Li2Te·2H2O in Cmmm by r²SCAN+rVV10 => G-modulus 14 GPa, modulus of elasticity in tension 35 GPa
Lu7Pt16Cu8Be in Cm by DFT-r2SCAN => G-modulus 63 GPa, modulus of elasticity in tension 167 GPa
RbCu4P2 in R-3m by DFT-r2SCAN => G-modulus 30 GPa, modulus of elasticity in tension 78 GPa
trigonal MgRh2Sn2 in P-3m1 by DFT-r2SCAN => G-modulus 54 GPa, modulus of elasticity in tension 142 GPa
triclinic Ni26Bi15S16 in P1 by r²SCAN+rVV10 => G-modulus 22 GPa, modulus of elasticity in tension 59 GPa
orthorhombic SrY2ZrN4 in Cmmm by DFT-r2SCAN => G-modulus 122 GPa, modulus of elasticity in tension 294 GPa
BiHf4Zr3O16 in P1 by DFT-r2SCAN => G-modulus 101 GPa, modulus of elasticity in tension 258 GPa
orthorhombic YRhO3 in Cmcm by DFT-r2SCAN => G-modulus 98 GPa, modulus of elasticity in tension 256 GPa
orthorhombic CuPdO2 in Pmmm by DFT-r2SCAN => G-modulus 29 GPa, modulus of elasticity in tension 82 GPa
KNa2Y3Hg4 in P4/nmm by r²SCAN+rVV10 => G-modulus 8 GPa, modulus of elasticity in tension 19 GPa
tetragonal Sc3NiPd2 in P4/mmm by DFT-r2SCAN => G-modulus 43 GPa, modulus of elasticity in tension 114 GPa
rhombohedral CoGaAs in R-3m by DFT-PBEsol => G-modulus 29 GPa, modulus of elasticity in tension 82 GPa
tetragonal CdSb2O6 in P42/mnm by DFT-r2SCAN => G-modulus 78 GPa, modulus of elasticity in tension 206 GPa
orthorhombic Pd13Be11Zn2 in Cmmm by DFT-PBEsol => G-modulus 63 GPa, modulus of elasticity in tension 171 GPa
orthorhombic Pd9Au2Hg2InSb2 in Amm2 by DFT-r2SCAN => G-modulus 36 GPa, modulus of elasticity in tension 99 GPa
monoclinic Mg24Zn4CrV3O32 in C2/m by r²SCAN+U => G-modulus 111 GPa, modulus of elasticity in tension 274 GPa
orthorhombic RbV4O10 in Immm by DFT-r2SCAN => G-modulus 18 GPa, modulus of elasticity in tension 47 GPa
rhombohedral NiFeTe in R3m by DFT-r2SCAN => G-modulus 41 GPa, modulus of elasticity in tension 108 GPa
tetragonal Sr3Cu2O6 in I4/mmm by DFT-r2SCAN => G-modulus 61 GPa, modulus of elasticity in tension 156 GPa
orthorhombic PdPS in Pbcn by DFT-r2SCAN => G-modulus 29 GPa, modulus of elasticity in tension 73 GPa
KGaTi2O6 in Cmcm by r²SCAN+rVV10 => G-modulus 32 GPa, modulus of elasticity in tension 86 GPa
CaZnS2 in P63mc by DFT-r2SCAN => G-modulus 25 GPa, modulus of elasticity in tension 66 GPa
tetragonal Sc2Zr3N5 in I4/mmm by DFT-r2SCAN => G-modulus 173 GPa, modulus of elasticity in tension 420 GPa
orthorhombic YHgInS4 in Imma by DFT-r2SCAN => G-modulus 20 GPa, modulus of elasticity in tension 56 GPa